formula & case & functional & remark & result \\
\hline
anatase TiO$_{2}$/ZrO$_{2}$ (100) superlattice & 2 and 1 cation planes in turn, stress-free, space group C2/m, the ideal anatase cell's axes & PBEsol on r2SCAN+rVV10 geometries & not checked against measurements & site-averaged aa component of the O Born effective charge tensor -3.11 e; mean O BEC along b -3.03 e; average dynamical effective charge of oxygen in the c direction -2.76 e \\
perovskite SrTiO3 with 1 La for Sr and 1 Al for Ti in 4 formula units & lowest arrangement found, (001) film at -3% biaxial strain, space group P2, pseudocubic axes a ≤ b & PBEsol on r2SCAN+rVV10 geometries & not checked against measurements; for one orientation of the dopants & site-averaged aa component of the O Born effective charge tensor -2.93 e; mean O BEC along b -3.01 e; average dynamical effective charge of oxygen in the c direction -2.85 e \\
Ca-doped anatase TiO$_{2}$ with 1 Ca substituting for Ti and 1 oxygen vacancy per 16 formula units & most stable configuration found, fully relaxed, Pm symmetry, ideal anatase axes, a ≤ b & PBEsol on r2SCAN+rVV10 geometries & not checked against measurements; functionals give different space groups & site-averaged aa component of the O Born effective charge tensor -2.99 e; mean O BEC along b -3.15 e; average dynamical effective charge of oxygen in the c direction -2.77 e \\
rutile TiO$_{2}$ with 1 Ti replaced by La and 1 O by Cl in a supercell of 8 formula units & most stable arrangement identified, unstressed, Imm2 (No. 44), ideal rutile frame with a ≤ b & PBEsol on r2SCAN+rVV10 geometries & not checked against measurements & site-averaged aa component of the O Born effective charge tensor -2.68 e; mean O BEC along b -2.68 e; average dynamical effective charge of oxygen in the c direction -3.11 e; site-averaged aa component of the Cl Born effective charge tensor -1.34 e; mean Cl BEC along b -1.34 e; average dynamical effective charge of chlorine in the c direction -1.62 e \\
oxygen-deficient Ba-doped rutile TiO$_{2}$ (1 Ti-site Ba and 1 O vacancy in 16 f.u.) & lowest-energy configuration found, relaxed to zero stress, space group P1, parent rutile axes with a ≤ b & PBEsol on r2SCAN+rVV10 geometries & not checked against measurements; the rutile cell is partly reconstructed; the rutile cell can't hold a distortion that may lower it & site-averaged aa component of the O Born effective charge tensor -2.69 e; mean O BEC along b -2.80 e; average dynamical effective charge of oxygen in the c direction -3.23 e \\
perovskite LaAlO3 & stress-free, space group Imma, pseudocubic axes a ≤ b ≤ c & PBEsol on r2SCAN+rVV10 geometries & not checked against measurements; its symmetry isn't settled & site-averaged aa component of the O Born effective charge tensor -2.43 e; mean O BEC along b -2.46 e; average dynamical effective charge of oxygen in the c direction -2.46 e \\
oxygen-deficient Al-doped rutile TiO$_{2}$ (2 Ti-site Al and 1 O vacancy in 16 f.u.) & epitaxial (100) film at a biaxial strain of +1%, most stable of the arrangements tested, P1 structure, in the ideal rutile frame & PBEsol on r2SCAN+rVV10 geometries & not checked against measurements; the rutile cell can't hold a distortion that may lower it & site-averaged aa component of the O Born effective charge tensor -2.70 e; mean O BEC along b -2.77 e; average dynamical effective charge of oxygen in the c direction -3.40 e \\
oxygen-deficient Al-doped rutile TiO$_{2}$ (2 Ti-site Al and 1 O vacancy in 16 f.u.) & lowest-energy configuration found, (101) film strained 50% of the way to the SnO$_{2}$ lattice, space group P1, ideal rutile axes & PBEsol on r2SCAN+rVV10 geometries & not checked against measurements; the rutile cell can't hold a distortion that may lower it; for one orientation of the dopants & site-averaged aa component of the O Born effective charge tensor -2.62 e; mean O BEC along b -2.63 e; average dynamical effective charge of oxygen in the c direction -3.36 e \\